Calculated properties

Q: What does transition-state theory on optB88-vdW//r2SCAN+rVV10 (no better than guessing on published processes) give for the initial uptake of bis(cyclopentadienyl)nickel with no inhibitor on bare Ru(0001) versus amorphous SiO2 with 4.1 OH per nm² (precursor at 10 Pa) (remark: r2SCAN+rVV10 missed its lab check on sticking probabilities; first steps on ideal surfaces, not a film's selectivity; one patch of a glass that a learned potential made; the slab has a lower form; this approach missed its lab check on selectivity; uptake on Ru(0001) may be too high)?
A: The log10 of the ratio of the uptake rate on Ru(0001) to that on SiO2 at 150 °C is 3.7, the log10 of the ratio of the uptake rate on Ru(0001) to that on SiO2 at 250 °C is 3.7 and the log10 of the ratio of the uptake rate on Ru(0001) to that on SiO2 at 350 °C is 3.7.